Simulation summary

Cs$_{2}$HgTe$_{2}$O$_{6}$ (C2/m) by DFT (r2SCAN) -> E$_{form}$ -1.25 eV per atom
TaInF$_{3}$ (Cmcm) by DFT (r2SCAN) -> E$_{form}$ -2.26 eV per atom
MgNb2Si (P42/mmc) by DFT (r2SCAN) -> E$_{form}$ -0.11 eV per atom
V$_{2}$ScGe (Cmcm) by DFT (r2SCAN) -> E$_{form}$ -0.49 eV per atom
MoScN$_{2}$ (P3m1) by DFT (r2SCAN) -> E$_{form}$ -1.28 eV per atom
IrMnGe (P6$_{3}$/mmc) by r²SCAN+rVV10 -> E$_{form}$ -0.36 eV per atom
ReTaBaNaO$_{6}$ (F$\bar{4}$3m) by DFT (r2SCAN) -> E$_{form}$ -2.58 eV per atom
TlAuZr (F$\bar{4}$3m) by SCAN -> E$_{form}$ -0.53 eV per atom
VTi$_{2}$Li$_{2}$N$_{5}$ (C2/c) by DFT (r2SCAN) -> E$_{form}$ -1.36 eV per atom
MnO$_{2}$ (Fd$\bar{3}$m) by r²SCAN+U -> E$_{form}$ -1.77 eV per atom; vs expt.: MnO2 (phase not stated): formation enthalpy = -520 kJ/mol (298 K)
MoO$_{2}$Cl (Cm) by r²SCAN+rVV10 -> E$_{form}$ -1.69 eV per atom
ZrPtAg$_{2}$O$_{5}$ (C2/m) by DFT (r2SCAN) -> E$_{form}$ -1.35 eV per atom
TiWN3 (Imm2) by DFT (r2SCAN) -> E$_{form}$ -0.97 eV per atom
Na$_{3}$K$_{2}$B$_{3}$ (Cmce) by DFT (r2SCAN) -> E$_{form}$ 0.01 eV per atom
BiGaTiS5 (P4mm) by r²SCAN+rVV10 -> E$_{form}$ -0.68 eV per atom
Sc$_{2}$SbSe (Pmmn) by DFT (r2SCAN) -> E$_{form}$ -1.46 eV per atom